Computed values

Within TPSS, a two-dimensional (2D) nanosheet of Ge2Bi2Se5 (+1% biaxial strain in its plane) is found to have a CBM effective mass of 0.12 m₀. Within DFT-PBEsol, AuCuCs2Cl2Br4 (space group I4/mmm) (-3% uniaxial strain along [100], other dimensions held) is found to have a CBM effective mass of 0.21 m₀. I2Br (space group C2) (+0.5% uniaxial strain along [100]) was studied in GLLB-SC, where its CBM effective mass equals 0.82 m₀. Within GLLB-SC, double perovskite NbYBa2O6 (+1% uniaxial strain along [111], other dimensions held) (remark: doubtful) is found to have a CBM effective mass of 0.85 m₀. C3H9ClSi (space group P2_1/m) (+3% biaxial strain in the (100) plane) was studied in rVV10, where its CBM effective mass equals 0.54 m₀. Ca2HfO4 (space group I4/mmm) was studied in DFT-r2SCAN, where its CBM effective mass equals 0.52 m₀. Within HLE17, C7H4F2Se (space group P2_1/m) (remark: doubtful) is found to have a CBM effective mass of 2.35 m₀. Within DFT-r2SCAN, BaSr3O3 (space group Imm2) (-0.5% biaxial strain in the (001) plane) (remark: doubtful) is found to have a CBM effective mass of 0.34 m₀.